DFT results

gas-phase reaction Pb(OEt)4 → PbH(OEt)3 + MeCHO
functional: transition-state theory on r2SCAN-D4//PBE0-D3(BJ)
remark: not checked against measurements
log10 of the high-pressure rate constant in s⁻¹ (200 °C): -4.4
log10 of the high-pressure rate constant in s⁻¹ (300 °C): -1.3
log10 of the high-pressure rate constant in s⁻¹ (400 °C): 0.9

gas-phase reaction BiH2(hmds) → BiH + SiMe3(NHSiMe3), hmds: bis(trimethylsilyl)amido
functional: transition-state theory on ωB97M(2)//PBE0-D3(BJ)
remark: not checked against measurements; the products need a change of spin
log10 of the high-pressure rate constant in s⁻¹ (200 °C): -2.4
log10 of the high-pressure rate constant in s⁻¹ (300 °C): 0.4
log10 of the high-pressure rate constant in s⁻¹ (400 °C): 2.3